Calculated properties

[r2SCAN meta-GGA] NbC (Fm3̄m), cobalt incorporated on the carbon sublattice (Co_{C}), chemical-potential range limited by precipitation of the pure elements or by vacancies forming spontaneously, without other compounds as competing phases (remark: not checked against measurements): solution energy of Co under Nb-rich conditions, relative to bulk Co = 2.73 eV, solution energy of Co under C-rich conditions, relative to bulk Co = 2.79 eV
[rev-vdW-DF2] Rh(CH2CHCH2)3 adsorbed on Rh(111) precovered with 3.8 NH per nm², 1.57 nm² cell: minimum adsorbate–surface C–Rh distance = 2.11 Å, minimum adsorbate–surface H–Rh distance = 2.01 Å, longest Rh-C bond length in the adsorbate = 2.21 Å, longest C–C bond in the adsorbed species = 1.47 Å
[rev-vdW-DF2] H/Si₀.₅Ge₀.₅(100)-(2×1) with two H per dimer (one on each atom), band of the symmetric Mo-O stretch of O bonded to Mo (one mode per cell) at the reacting site after the step Si-H* + MoO2Cl2 → Si-MoO2Cl* + HCl, slab model with a cell area of 1.2 nm² (remark: not checked against measurements; one random arrangement of the alloy; the product may have lower forms): IR intensity per cell with the field normal to the surface = 49 km/mol
[GGA-PBEsol] wurtzite-type Al₀.₇₅Sc₀.₂₅N with gallium substituted on 8.33% of the cation sites, (0001) film, +2% biaxial strain, one Al₃₂Sc₁₂Ga₄N₄₈ SQS (remark: the same calculation in r2SCAN+rVV10 missed its lab check): electromechanical coupling coefficient k_t² = 26.7 %
[r2SCAN + transition-state theory] H_i defect in amorphous In-Ga-Zn oxide, cation ratio In:Ga:Zn = 5:1:3, sample #6, 168 atoms (remark: a learned potential made the glass; not checked against measurements): proton diffusivity relative to that of the deuteron at 100 °C = 1.5, proton diffusivity relative to that of the deuteron at 200 °C = 1.4, proton diffusivity relative to that of the deuteron at 300 °C = 1.3, proton diffusivity relative to that of the deuteron at 400 °C = 1.3
[scalar-relativistic r2SCAN] free pair of neutral lithium and rhenium atoms, lowest-energy electronic solution found, classical scattering integral over the repulsive part of the pair potential, energy as ECM (remark: not checked against measurements): MTCS at 100 eV = 2.08 Å², MTCS at 300 eV = 1.14 Å², MTCS at 1000 eV = 0.520 Å², MTCS at 3000 eV = 0.220 Å²
[HSE06 hybrid DFT] free-standing 2H-WS₂ monolayer with In at the S site (remark: not checked against measurements): neutral formation energy referenced to solid In and α-S = 3.41 eV
[transition-state theory on HSE06-D3(BJ)//r2SCAN+rVV10] Si₀.₇₅Ge₀.₂₅(001)-(2×1) at the Si in-plane lattice parameter (ε = −1.0%), otherwise clean, reaction H* + H* → H2(g) (recombinative desorption) at the two atoms of one dimer (Ge-H and Ge-H), 2.36 nm² simulation cell (remark: r2SCAN+rVV10 missed its lab check on barriers; a higher saddle may lie on the way; one random arrangement of the alloy; other bonds change too; the surface rearranged as it relaxed): log10(k/s⁻¹) at 400 °C = -0.8, log10(k/s⁻¹) at 600 °C = 2.5, log10(k/s⁻¹) at 800 °C = 4.6, log10(k/s⁻¹) at 1000 °C = 6.1
[r2SCAN+rVV10] perovskite SrTiO3 with 6 Zr for Ti in 8 formula units, one quasi-random cell, stress-free, space group P21, pseudocubic axes a ≤ b ≤ c (remark: not checked against measurements; the cell is polar, so this may be a frozen ferroelectric's response; omits the quantum motion that keeps real SrTiO3 non-polar; includes local shifts around the defects): P_ionic from formal oxidation states = 6.2 μC cm⁻²
[r2SCAN-D4//ωB97X-D3(BJ)] gas-phase dissociation Mo(EtCp)(NO) → Mo(NO) + EtCp (remark: not checked against measurements; a ground state's spin is unsure): BDE at 0 K = 3.39 eV
[RPBE on rescaled rev-vdW-DF2 geometries] Mo substituting for one Ru atom in the outermost plane of stepped Ru(101̄5) (remark: the same calculation in rev-vdW-DF2 missed its lab check on pure metals): ΔE_sub (Mo from Mo(s), Ru to Ru(s)) = -0.16 eV, segregation energy E_seg with respect to the same type of site at a depth of 3.9 Å (negative if this site is favoured) = 0.18 eV
[rev-vdW-DF2//r2SCAN+rVV10] hydroxylated monoclinic ZrO₂(1̄11) with 4.5 bridging OH nm⁻², reaction C4H9S* + H2 → BuSH + H* at a full inhibitor layer of butanethiol (bound by BuSH + OH* → C4H9S* + H2O; 3.0 per nm²), 1.33 nm² periodic slab model (remark: r2SCAN+rVV10 missed its lab check on layers' densities and losses; a higher saddle may lie on the way; the reference surface relaxed to a lower form; the surface rearranged as it relaxed): activation barrier from the adsorbed state = 0.85 eV, saddle-point energy relative to the isolated reactants = 0.79 eV
[GGA-PBEsol] MoSi₂, [11̄0] step on the (110) surface, C11b structure, unreconstructed, one layer high, from the vicinal (1 1 -1) surface with terraces 7.8 Å wide, lowest-energy edge termination in PBEsol at midway chemical potentials, whose least coordinated atom is Si with 5 neighbours, with 1 more Si atom per period than the crystal and its terraces would have (remark: such dipoles came out smaller than the few measured ones): dipole moment per step-edge period μ_step (positive for a work function decrease) = -0.143 D
[r2SCAN meta-GGA] P occupying a Ni site at the coincidence-site-lattice Σ7 (321)[1̄11] symmetric tilt boundary in CsCl-type NiAl, most energetically favourable site, 1 impurity atom per 0.92 nm²: d_min(P-Ni) at the P solute = 2.28 Å, d_min(P-Al) at the P solute = 2.41 Å, site volume of the P solute from Voronoi tessellation = 13.7 Å³
[r2SCAN on HSE06 geometries] w-AlN, nitrogen vacancy defect (Vac_{N}), charge -2, spin 1/2, about Cs symmetry, nucleus: N with 4 Al at 1.87 to 2.02 Å, 2.02 Å from the atom with the most spin, mean of 2 alike (remark: in a test radical the isotropic part was over 25% off the all-electron value): ¹⁴N isotropic hyperfine coupling constant = 10.9 MHz, ¹⁴N anisotropic hyperfine constant b (A∥ = a + 2b) = 1.09 MHz
[r2SCAN meta-GGA] (415̄2) twin boundary of WC-structured MoP (remark: not checked against measurements): W_sep referenced to bulk-cut surfaces after relaxation = 2.88 J m⁻², energy per unit area to cleave the defect-free crystal along the boundary planes = 4.77 J m⁻²
[RPBE//r2SCAN+rVV10] anatase TiO₂(101) after O-to-Br exchange of 5.2 O atoms/nm² (2 Br per O removed), starting from the clean surface, reaction O(surface) + 2 HBr(g) → 2 Br(surface) + H2O(g), in-plane supercell area: 1.16 nm2 (remark: not checked against measurements; a rebuilt layer, which a real surface needn't reach): integral reaction energy at this coverage, averaged from zero coverage = -0.10 eV, average reaction energy from 3.4 per nm² to this coverage = -0.19 eV
[HSE06 on r2SCAN geometries] amorphous oxide with a metal composition of In:Ga:Zn = 1:2:1, Ga atom (neighbours O at 1.87, 1.87, 1.90, 1.92 and 2.17 Å; nearest metal Zn at 3.08 Å; 4.19 Å from the defect) at an O vacancy (charge +1; the missing O was bonded to 3 Ga; nearest metals Ga at 1.7 Å, Ga at 2.7 Å, Ga at 3.2 Å, Zn at 3.3 Å and Zn at 3.4 Å) (remark: a learned potential made the glass; this form is never the stable one in HSE06): s-orbital spin population in the atom's PAW sphere = 0.003 electrons, p component of the local spin magnetization in the PAW sphere = 0.000 electrons, nd↑ − nd↓ in the atom's PAW sphere = 0.001 electrons
[LAK + Landauer transport] Σ5(310)[001] STGB in fcc Au (remark: the same calculation in r2SCAN missed its lab check): area-specific resistance = 0.190 fΩ m², mean probability of electron backscattering at the interface = 14.5 %, Landauer conductance per unit area = 0.7595 ×10¹⁵ S/m²
[RPBE//rev-vdW-DF2] step Al(CH₃CH(CH₂)CH₃)Cl₂* → AlCl₂* + CH₃CH(CH₂)CH₃* on the Al/Sc-terminated Al₃Sc(111) surface (remark: this method puts whole depositions too far uphill): ΔrE for separately adsorbed species = 0.23 eV
[rev-vdW-DF2] clean W(110), ordered monolayer of the alcohol C8H18O (R-OH → RO* + ½ H2, R = octyl), molecular coverage 4.04 nm⁻², 2 per periodic cell (remark: this kind of calculation missed its lab check; such changes were mostly too negative): coating-induced work function change = -2.22 eV
[PBE0-D3(BJ)//ωB97X-D3(BJ)] the gas-phase dissociative electron attachment e⁻ + RhFCl → RhF + Cl⁻ (remark: not checked against measurements): thermodynamic energy threshold E_thr at 0 K = 0.10 eV
[HSE06 on r2SCAN geometries] amorphous InGaZnO4 of low density (4.75 g/cm³), O atom (bonded to 2 In and 1 Zn; to 2 In, 1 Ga and 1 Zn without the defect; 2.94 Å from the defect) at an O vacancy (charge 0; the missing O was bonded to 1 In and 1 Ga; nearest metals In at 1.6 Å, Ga at 1.6 Å, In at 3.2 Å, Zn at 3.6 Å and Ga at 3.8 Å) (remark: such values missed their lab check; a learned potential made the glass): ¹⁷O quadrupole coupling C_Q (eQV_zz/h) = 4.22 MHz
[r2SCAN-D4//ωB97X-D3(BJ)] the gas-phase dissociative electron attachment e⁻ + ZrMe(OMe) → Zr(OMe) + CH3⁻ (remark: not checked against measurements; a ground state's spin is unsure): thermodynamic energy threshold E_thr at 0 K = 2.99 eV